Relaxed structures from a DFT study of interstitial Li at the In core of the 90° Shockley partial in InP (F-43m)

They can include metastable forms and reference structures, such as a clean host or a free molecule. Learned potentials proposed many of the starting structures, and made any amorphous part.

The defect in the dipole's cell (In288LiP288, charge +3), relaxed in r2SCAN:
577
Lattice="20.4103 -20.5032 0.021 22.9027 20.5032 -0.0398 0 0 16.707" pbc="T T T"
P 11.418 -10.676 0.017
P 18.677 -10.68 0.006
In 21.09 -9.825 0.004
In 28.278 -9.814 0.004
P 21.14 -7.265 0.009
P 28.305 -7.263 0.009
In 8.943 -6.412 0.005
In 16.343 -6.423 0.012
In 23.549 -6.398 0.006
In 30.703 -6.425 0.027
P 16.498 -3.862 0.033
P 30.783 -3.861 0.012
P 37.694 -3.927 -0.003
P 23.695 -3.838 0.004
In 18.947 -2.994 0.016
In 26.103 -2.959 -0.004
P 19.321 -0.452 0.03
In 21.746 0.442 -0.006
P 36.88 2.933 -0.011
P 22.063 2.986 0.001
P 15.01 3.116 -0.01
In 17.395 3.914 0.007
In 24.487 3.862 -0.008
P 17.441 6.449 0.011
P 24.595 6.415 -0.003
P 31.883 6.354 0.036
In 34.307 7.239 -0.012
In 19.838 7.286 0
In 27.018 7.255 -0.001
P 12.651 9.807 -0.011
P 19.839 9.833 0.006
P 27.049 9.817 -0.009
In 15.047 10.641 0.035
In 22.236 10.688 -0.01
In 29.468 10.661 0.003
P 22.177 13.245 -0.018
P 29.433 13.228 -0.024
In 17.394 14.03 -0.004
In 24.579 14.089 -0.029
In 31.867 3.774 0.111
P 15.007 13.184 0.091
In 33.186 -3.084 0.289
In 14.613 0.624 0.274
P 33.936 -0.614 0.9
In 12.036 0.648 1.396
P 36.009 -0.629 1.738
P 12.728 -3.704 1.973
P 7.159 -0.464 2.036
P 30.048 -0.498 2.007
In 4.683 0.431 2.036
In 25.38 0.446 1.995
In 40.85 0.447 2.033
P 11.45 3.073 1.964
In 6.756 3.905 1.987
In 13.814 3.987 2.048
In 9.072 7.286 2.043
In 23.222 17.506 2.04
P 22.853 20.055 2.036
P 17.627 -17.509 2.083
In 20.032 -16.647 2.085
P 19.913 -14.096 2.089
P 27.091 -14.064 2.068
In 15.027 -13.272 2.094
In 22.313 -13.237 2.085
P 15.036 -10.689 2.093
P 22.287 -10.683 2.089
P 29.453 -10.683 2.088
In 31.861 -9.889 2.092
In 10.213 -9.79 2.11
In 17.465 -9.837 2.098
In 24.683 -9.816 2.09
P 31.845 -7.356 2.097
P 17.522 -7.268 2.112
P 24.722 -7.265 2.091
P 10.23 -7.196 2.092
In 19.949 -6.412 2.1
In 27.122 -6.418 2.091
In 12.662 -6.306 2.054
P 5.197 -3.85 2.089
P 20.104 -3.85 2.113
P 27.227 -3.863 2.081
In 36.515 -3.142 2.101
In 7.62 -3.017 2.116
In 15.268 -2.955 2.082
In 22.53 -2.97 2.09
In 29.624 -3.038 2.096
P 22.932 -0.428 2.068
P 4.402 2.98 2.053
P 18.495 2.984 2.099
P 25.704 2.99 2.067
In 35.544 3.714 2.076
In 28.162 3.819 2.073
In 20.9 3.856 2.094
P 35.508 6.312 2.064
P 20.999 6.409 2.091
P 28.24 6.386 2.081
P 13.846 6.504 2.084
In 30.675 7.225 2.129
In 16.258 7.284 2.1
In 23.403 7.275 2.087
P 16.248 9.821 2.119
P 23.43 9.832 2.082
P 30.703 9.81 2.092
In 18.641 10.67 2.096
In 25.841 10.68 2.078
P 18.586 13.218 2.095
P 25.8 13.243 2.065
In 20.972 14.085 2.074
In 28.212 14.088 2.067
P 20.839 16.641 2.053
In 34.226 -6.533 2.225
P 15.854 -0.457 2.202
In 18.25 0.437 2.154
P 33.034 2.881 2.249
P 34.166 -3.997 2.412
In 32.352 0.414 2.65
P 12.044 -0.351 3.913
P 39.567 -0.44 4.048
In 28.827 0.426 4.038
In 37.083 0.426 3.986
In 11.584 -2.893 4.125
P 3.574 -0.454 4.148
P 26.439 -0.439 4.133
In 1.147 0.433 4.139
In 7.84 0.666 4.135
P 14.898 2.99 4.133
P 36.852 2.969 4.144
P 7.934 3.144 4.134
In 39.288 3.837 4.123
In 10.36 3.915 4.083
P 10.267 6.449 4.133
P 24.439 16.644 4.133
In 19.638 17.525 4.129
P 21.239 -17.521 4.169
In 23.626 -16.65 4.166
P 16.275 -14.106 4.175
P 23.508 -14.104 4.172
In 18.694 -13.251 4.175
In 25.893 -13.238 4.164
P 11.42 -10.691 4.191
P 18.678 -10.692 4.179
P 25.857 -10.694 4.174
In 28.252 -9.864 4.175
In 13.832 -9.783 4.173
In 21.09 -9.833 4.177
P 21.142 -7.275 4.181
P 28.25 -7.327 4.18
P 13.862 -7.191 4.159
In 30.662 -6.587 4.191
In 16.315 -6.381 4.193
In 23.547 -6.403 4.176
In 9.018 -6.303 4.184
P 30.641 -4.067 4.168
P 37.705 -3.903 4.203
P 16.429 -3.812 4.205
P 23.688 -3.848 4.175
P 9.046 -3.686 4.17
In 3.935 -3.009 4.171
In 18.903 -2.974 4.191
In 26.094 -2.985 4.167
In 14.588 0.435 4.215
In 21.784 0.438 4.188
P 29.355 2.944 4.184
P 22.081 2.986 4.174
In 17.312 3.841 4.178
In 24.504 3.855 4.159
P 31.878 6.345 4.241
P 17.404 6.395 4.188
P 24.611 6.415 4.167
In 34.308 7.222 4.16
In 12.658 7.305 4.174
In 19.806 7.253 4.178
In 27.032 7.27 4.166
P 12.64 9.835 4.18
P 19.827 9.807 4.18
P 27.073 9.839 4.162
In 15.053 10.623 4.216
In 22.224 10.675 4.171
In 29.495 10.705 4.172
P 22.174 13.233 4.161
P 29.496 13.292 4.151
In 17.395 14.046 4.189
In 24.574 14.085 4.152
P 19.344 -0.44 4.258
In 31.85 3.765 4.332
P 15.026 13.158 4.267
In 32.926 -3.122 4.491
P 32.249 -0.634 5.128
P 30.17 -0.631 5.95
P 36.122 -0.502 6.131
In 40.82 0.435 6.133
In 11.383 0.642 6.115
In 29.584 -3.124 6.242
In 7.638 -3.003 6.235
In 4.69 0.437 6.247
P 4.408 2.985 6.234
P 11.458 3.13 6.241
In 28.128 3.85 6.245
In 9.078 7.287 6.228
P 25.806 13.242 6.238
In 20.974 14.095 6.246
In 28.218 14.09 6.235
P 20.837 16.653 6.22
In 23.223 17.517 6.218
P 22.859 20.068 6.171
P 17.606 -17.517 6.253
In 20.02 -16.66 6.254
P 19.904 -14.106 6.264
P 27.093 -14.049 6.263
In 15.07 -13.229 6.265
In 22.306 -13.246 6.262
P 15.053 -10.659 6.257
P 22.279 -10.692 6.267
P 29.457 -10.678 6.262
In 31.858 -9.863 6.294
In 10.215 -9.794 6.279
In 17.479 -9.823 6.265
In 24.674 -9.824 6.258
P 17.532 -7.261 6.263
P 24.708 -7.274 6.266
P 31.846 -7.329 6.303
P 10.229 -7.2 6.274
In 19.957 -6.41 6.267
In 27.11 -6.445 6.268
In 12.666 -6.326 6.265
P 20.106 -3.854 6.264
P 27.191 -3.894 6.266
P 5.213 -3.845 6.252
P 12.735 -3.725 6.27
In 22.532 -2.978 6.264
In 36.507 -3.048 6.274
In 15.246 -2.923 6.309
P 7.157 -0.445 6.259
P 22.945 -0.44 6.269
In 18.087 0.441 6.311
In 25.356 0.46 6.25
P 18.475 2.979 6.266
P 25.687 3.002 6.257
In 20.891 3.845 6.256
In 35.638 3.839 6.275
In 6.756 3.923 6.271
In 13.89 3.927 6.255
P 20.998 6.403 6.263
P 28.23 6.409 6.262
P 35.557 6.399 6.25
P 13.844 6.458 6.255
In 16.251 7.273 6.28
In 23.405 7.267 6.254
In 30.662 7.252 6.305
P 16.246 9.812 6.303
P 23.434 9.828 6.256
P 30.699 9.828 6.267
In 18.643 10.658 6.268
In 25.846 10.677 6.25
P 18.596 13.206 6.266
In 34.238 -6.522 6.371
P 15.592 -0.371 6.412
P 33.219 2.938 6.429
P 34.191 -3.981 6.487
In 33.843 0.463 6.82
P 10.564 -0.493 8.2
In 29.126 0.434 8.193
In 37.362 0.403 8.161
P 21.23 -17.523 8.339
In 23.615 -16.65 8.343
P 23.515 -14.097 8.345
In 25.888 -13.186 8.34
P 25.875 -10.644 8.346
In 28.278 -9.809 8.345
P 13.893 -7.235 8.331
P 16.483 -3.847 8.348
In 11.293 -2.995 8.285
In 26.103 -2.958 8.347
P 19.341 -0.451 8.341
P 39.752 -0.454 8.265
P 26.635 -0.431 8.266
In 1.134 0.43 8.313
In 21.757 0.443 8.33
P 36.881 2.935 8.341
P 7.947 3.038 8.331
P 22.068 2.989 8.347
P 29.389 2.974 8.312
In 24.49 3.865 8.342
In 39.293 3.852 8.316
P 24.598 6.419 8.348
P 10.265 6.483 8.322
In 34.306 7.238 8.343
In 12.671 7.286 8.349
P 12.654 9.815 8.348
P 27.052 9.822 8.345
In 22.242 10.696 8.344
P 29.439 13.237 8.334
P 22.187 13.253 8.336
In 24.589 14.1 8.328
P 24.462 16.66 8.305
In 19.64 17.494 8.316
P 16.28 -14.092 8.357
In 18.699 -13.242 8.355
P 11.418 -10.678 8.373
P 18.677 -10.681 8.356
In 13.841 -9.813 8.352
In 21.09 -9.825 8.356
P 21.14 -7.265 8.36
P 28.305 -7.259 8.356
In 8.949 -6.404 8.364
In 16.335 -6.407 8.352
In 23.549 -6.398 8.357
In 30.704 -6.423 8.38
P 30.782 -3.86 8.365
P 37.695 -3.925 8.351
P 8.86 -3.835 8.359
P 23.696 -3.839 8.354
In 3.967 -2.995 8.351
In 18.935 -2.988 8.356
P 3.588 -0.444 8.351
In 8.204 0.502 8.39
P 15.017 3.117 8.364
In 17.399 3.918 8.365
In 10.3 3.96 8.361
P 31.883 6.353 8.39
P 17.447 6.454 8.367
In 19.843 7.292 8.355
In 27.02 7.259 8.352
P 19.845 9.839 8.359
In 15.051 10.645 8.393
In 29.47 10.668 8.357
P 15.009 13.188 8.445
In 17.396 14.033 8.35
In 31.866 3.774 8.465
In 33.186 -3.083 8.643
In 14.576 0.61 8.583
P 33.934 -0.613 9.254
In 12.108 0.621 9.909
P 36.009 -0.627 10.089
P 12.765 -3.742 10.309
In 25.38 0.446 10.348
P 17.631 -17.507 10.432
In 20.037 -16.648 10.432
P 19.916 -14.096 10.438
P 27.08 -14.032 10.416
In 15.028 -13.271 10.448
In 22.317 -13.238 10.436
P 15.036 -10.687 10.448
P 22.288 -10.684 10.44
P 29.449 -10.652 10.436
In 17.466 -9.835 10.446
In 24.684 -9.815 10.441
P 24.722 -7.263 10.443
In 19.949 -6.41 10.449
In 27.121 -6.416 10.44
In 12.674 -6.333 10.393
P 27.226 -3.86 10.433
In 22.53 -2.968 10.437
In 29.622 -3.036 10.449
In 15.292 -2.948 10.419
P 30.046 -0.497 10.362
P 22.93 -0.426 10.416
In 40.86 0.449 10.37
P 4.385 2.983 10.409
P 11.437 3.049 10.416
P 18.517 2.988 10.449
P 25.705 2.991 10.418
In 35.545 3.714 10.429
In 28.163 3.82 10.426
In 6.724 3.938 10.39
In 20.914 3.862 10.443
In 13.799 3.974 10.419
P 35.509 6.313 10.418
P 21.008 6.415 10.444
P 28.241 6.388 10.434
In 9.056 7.322 10.395
In 23.411 7.281 10.44
P 23.437 9.84 10.436
P 30.704 9.812 10.445
In 18.643 10.671 10.449
In 25.848 10.691 10.433
P 18.589 13.221 10.448
P 25.811 13.254 10.421
In 20.974 14.088 10.427
In 28.224 14.109 10.425
P 20.842 16.644 10.404
In 23.226 17.51 10.391
P 22.866 20.06 10.359
In 31.862 -9.88 10.451
In 10.213 -9.786 10.465
P 17.521 -7.265 10.45
P 31.847 -7.348 10.451
P 10.232 -7.192 10.451
P 5.222 -3.828 10.451
P 20.103 -3.847 10.451
In 36.515 -3.139 10.454
In 7.637 -2.94 10.471
P 15.921 -0.459 10.48
P 7.214 -0.392 10.533
In 4.759 0.442 10.451
In 18.299 0.437 10.467
P 13.85 6.495 10.451
In 30.675 7.227 10.482
In 16.26 7.283 10.456
P 16.25 9.821 10.475
In 34.228 -6.528 10.58
P 33.034 2.882 10.602
P 34.166 -3.993 10.766
In 32.35 0.415 11.004
P 12.348 -0.442 12.294
In 37.087 0.427 12.335
In 11.607 -2.93 12.437
P 39.572 -0.437 12.387
In 28.823 0.427 12.394
P 21.224 -17.519 12.523
In 23.612 -16.649 12.524
P 16.278 -14.104 12.529
P 23.505 -14.101 12.526
In 18.697 -13.249 12.526
In 25.89 -13.23 12.525
P 11.422 -10.689 12.544
P 18.679 -10.689 12.53
P 25.853 -10.686 12.53
In 28.246 -9.85 12.529
In 13.834 -9.783 12.53
In 21.092 -9.832 12.529
P 21.141 -7.273 12.533
P 28.248 -7.316 12.533
P 13.865 -7.187 12.517
In 30.661 -6.582 12.545
In 16.324 -6.396 12.539
In 23.548 -6.403 12.53
In 9.022 -6.269 12.536
P 30.64 -4.063 12.522
P 16.458 -3.826 12.533
P 23.685 -3.847 12.527
P 9.051 -3.649 12.534
In 3.927 -2.999 12.523
In 18.926 -2.974 12.538
In 26.093 -2.985 12.52
P 3.532 -0.454 12.488
P 26.433 -0.438 12.489
In 1.124 0.435 12.48
In 14.777 0.439 12.541
In 21.792 0.44 12.541
P 29.354 2.945 12.538
P 14.939 2.992 12.486
P 22.087 2.988 12.527
P 36.854 2.97 12.496
P 7.868 3.14 12.481
In 39.291 3.839 12.474
In 17.335 3.853 12.523
In 24.509 3.857 12.513
In 10.253 3.999 12.483
P 17.415 6.402 12.542
P 24.615 6.418 12.52
P 10.256 6.521 12.479
In 34.309 7.223 12.513
In 12.661 7.313 12.535
In 19.814 7.259 12.531
In 27.036 7.273 12.519
P 12.645 9.844 12.535
P 19.83 9.81 12.533
P 27.078 9.843 12.516
In 22.226 10.677 12.524
In 29.5 10.714 12.524
P 22.174 13.234 12.514
P 29.506 13.3 12.505
In 17.397 14.049 12.541
In 24.573 14.086 12.505
P 24.434 16.643 12.485
In 19.639 17.527 12.48
P 37.706 -3.9 12.555
P 19.349 -0.437 12.603
P 31.879 6.346 12.594
In 15.057 10.629 12.57
P 15.029 13.163 12.621
In 8.254 0.619 12.654
In 31.85 3.766 12.685
In 32.926 -3.119 12.845
P 32.249 -0.632 13.483
In 10.718 0.69 13.895
P 30.17 -0.63 14.304
P 36.128 -0.5 14.483
In 40.806 0.433 14.483
P 11.43 3.065 14.528
P 22.837 20.065 14.515
P 17.6 -17.518 14.608
In 20.012 -16.658 14.609
P 19.903 -14.103 14.618
P 27.081 -14.05 14.625
In 15.072 -13.227 14.62
In 22.306 -13.245 14.616
P 15.053 -10.656 14.615
P 22.278 -10.69 14.622
P 29.449 -10.657 14.619
In 31.856 -9.859 14.647
In 10.219 -9.786 14.629
In 17.483 -9.825 14.619
In 24.675 -9.825 14.619
P 17.534 -7.262 14.62
P 24.708 -7.274 14.623
P 10.235 -7.186 14.622
In 19.96 -6.411 14.622
In 27.109 -6.445 14.627
In 12.675 -6.326 14.63
P 5.193 -3.862 14.598
P 20.108 -3.852 14.623
P 27.19 -3.894 14.621
P 12.748 -3.694 14.646
In 29.583 -3.123 14.596
In 22.536 -2.977 14.62
In 36.508 -3.046 14.627
In 7.591 -2.942 14.585
P 6.966 -0.449 14.594
P 22.934 -0.437 14.633
In 4.598 0.436 14.608
In 25.349 0.46 14.608
P 4.375 2.987 14.596
P 18.483 2.983 14.62
P 25.686 3.002 14.613
In 20.901 3.844 14.611
In 35.64 3.839 14.627
In 6.732 3.914 14.594
In 13.829 3.874 14.582
In 28.129 3.851 14.6
P 13.84 6.421 14.601
P 20.999 6.401 14.617
P 28.232 6.411 14.616
P 35.559 6.4 14.603
In 9.057 7.312 14.578
In 16.238 7.259 14.63
In 23.406 7.264 14.607
P 23.432 9.823 14.609
P 30.703 9.832 14.619
In 18.638 10.652 14.621
In 25.843 10.671 14.603
P 18.592 13.201 14.62
P 25.798 13.233 14.591
In 20.97 14.091 14.599
In 28.21 14.082 14.585
P 20.83 16.649 14.573
In 23.214 17.515 14.568
P 31.846 -7.325 14.656
In 34.239 -6.52 14.724
In 15.332 -2.993 14.661
In 18.138 0.445 14.68
In 30.664 7.255 14.658
P 16.242 9.802 14.655
P 34.192 -3.979 14.84
Li 12.966 -0.978 14.809
P 15.63 -0.411 14.801
P 33.221 2.939 14.783
In 33.847 0.463 15.173
P 10.61 -0.457 16.304
In 29.126 0.435 16.547
In 37.363 0.402 16.518
P 39.753 -0.454 16.625
P 26.635 -0.432 16.62
In 8.206 0.436 16.604
P 7.946 2.992 16.643
In 10.282 3.953 16.603
P 21.217 -17.521 16.7
In 23.604 -16.646 16.698
P 16.28 -14.093 16.712
P 23.511 -14.094 16.706
In 18.699 -13.241 16.71
In 25.89 -13.194 16.7
P 25.876 -10.651 16.709
In 13.839 -9.805 16.709
P 13.891 -7.221 16.702
P 8.824 -3.846 16.691
In 3.946 -3.01 16.69
In 11.226 -2.967 16.669
P 3.49 -0.47 16.7
In 1.068 0.429 16.677
P 29.39 2.975 16.666
In 39.291 3.851 16.672
P 10.257 6.478 16.655
In 12.664 7.275 16.68
P 24.443 16.647 16.657
In 19.638 17.493 16.67
